Calculated properties

When a-Co79Hf15Mo6 is calculated with r2SCAN (remark: a learned potential made the glass; the density missed its lab check), the mean coordination by solid-angle shells is 12.525 and the mean bond length by solid-angle shells is 2.62 Å.

When SrAg2SiS4 [I222] is calculated with r2SCAN, the rms vibrational amplitude of silver along a single axis at T = 0 K is 0.054 Å, the rms vibrational amplitude of strontium along a single axis at T = 0 K is 0.050 Å, the rms vibrational amplitude of silicon along a single axis at T = 0 K is 0.049 Å and the rms vibrational amplitude of sulfur along a single axis at T = 0 K is 0.055 Å.